DFT results

r²SCAN predicts that Pd4AuAl in C2/m has a density of states within about 0.4 eV of the Fermi level of 0.499 states/eV per atom.
PBEsol+DMFT predicts that neutral titanium on the magnesium site in MgAg$_2$TiSe$_4$ in No. 82 (32-atom cell) has a largest lasting moment of a d shell in the paramagnet of 1.946 μB and a largest instantaneous moment of a d shell of 2.209 μB.
HISS predicts that half-Heusler MgPdSb(110) surface (11.1 Å film) has a work function of 4.49 eV.
HSE06 gives substitutional gold on the rhodium site in TiRh$_3$ in No. 221 (1 in 24) a substitution energy of 0.40 eV.
PBEsol+U gives Br substituting for F in elpasolite-type K2LiFeF6 in Fm-3m (1 in 24) a net spin moment of the cell of 20 μB and a largest spin moment on one atom of 4.273 μB.
DD-PBE0 gives WAlO$_4$ in No. 12 a calculated widest gap near the Fermi level of 2.616 eV and a calculated gap between filled and empty levels of 2.616 eV.
HSE06 gives KNa2YBr5Cl in P1 a calculated band gap of 5.85 eV.
TM predicts that HfRhPdSn in F-43m has a density of states within about 0.4 eV of the Fermi level of 0.578 states/eV per atom.
TM gives substitutional hafnium on the scandium site (next to 10 In and 2 Sc) in Sc$_3$In$_7$ in No. 2 (1 in 9) (remark: doubtful: it includes the strain energy of another functional's geometry) a substitution energy of 0.62 eV.
HSE06 predicts that neutral interstitial oxygen in V$_6$WO$_{12}$ in No. 148 (38-atom cell, from the pure elements) (remark: doubtful: it includes the strain energy of another functional's geometry) has a formation energy of -0.32 eV.
HSE06 gives Ir$_3$Rh(111) surface in No. 221 (13.2 Å film) (remark: doubtful: it includes the strain energy of another functional's geometry) a surface energy of 2.63 J/m2.
PBEsol predicts that a neutral vanadium vacancy (site 2 of 3) in Ti$_5$V$_3$C$_4$ in No. 8 (36-atom cell, from the pure elements) has a formation energy of 4.47 eV.
r2SCAN+SOC predicts that the (100) surface of Pd3Au3Cu2 in Immm (9.8 Å film) (remark: doubtful: it includes the strain energy of another functional's geometry) has a surface energy of 1.60 J/m2.
PBEsol gives Cr$_4$Co$_3$IrC$_2$ in No. 8 (remark: doubtful) a magnetic moment of 0.23 μB/atom.
r²SCAN gives neutral oxygen at an interstitial site in Pb$_2$CdSeTe$_2$ in No. 156 (24-atom cell) a largest shift of a host atom of 0.717 Å.
r²SCAN gives neutral zinc on the cadmium site in ordered Cd$_{0.5}$Zn$_{0.5}$Te in No. 156 (36-atom cell, from the pure elements) a formation energy of -0.04 eV.